β-Si3N4(0001) (NH2: 6.0 nm⁻², NH: 6.0 nm⁻²), band of the wag of CH2 bonded to two C (one mode per cell) at the reacting site after the step N-H* + Si(nPr)(OMe)3 → N-Si(nPr)(OMe)2* + MeOH, computational cell 1.5 nm² in area | rev-vdW-DF2 (remark: not checked against measurements; the product may have lower forms) | I_IR per cell (E ⊥ surface): 2.1 km/mol
Si(100)-(2×1), with one H on each dimer atom, band of the skeletal bend at Mo bonded to three N and Si (mixed with the motion of the slab's own bonds; the lower in wavenumber of 2 such; one mode per cell) at the reacting site after the step Si-H* + Mo(NtBu)2(NMe2)2 → Si-Mo(NtBu)2(NMe2)* + HNMe2, 1.2 nm² cell | PBEsol (remark: not checked against measurements; the product may have lower forms; less sure, as it couples to atoms that were held) | I_IR per cell (E ⊥ surface): 0.0 km/mol
SiO2(101) (α-cristobalite, 4.9 single silanols/nm²), band of the Si-O stretch of O bonded to Hf and Si (mixed with the Hf-O stretch of O bonded to Hf and Si; one mode per cell) at the reacting site after the step O-HfBr3* + H → O-HfBr2* + HBr (earlier: HfBr4 binds at O-H and loses Br as HBr), computational cell 1.6 nm² in area | r2SCAN+rVV10 (remark: not checked against measurements; the product may have lower forms) | I_IR per cell (E ⊥ surface): 300 km/mol
amine-functionalized monoclinic HfO2(001) (3.8 bridging NH2 per nm², 3.8 bridging OH per nm²), band of the bend of NH bonded to two Hf and Mo (the lower in wavenumber of 2 such; one mode per cell) at the reacting site after the step N-H* + MoO2Cl2 → N-MoO2Cl* + HCl, computational cell 1.1 nm² in area | rev-vdW-DF2 (remark: not checked against measurements; the product may have lower forms) | I_IR per cell (E ⊥ surface): 0.1 km/mol